DFT results

| crystal | symmetry | case | method | mh* (harmonic average over directions) [m_e] |
|---|---|---|---|---|
| Lu2YSc3O9 | P3m1 | biaxially strained by +1.5% in the (0001) plane | AM05 | 0.926 |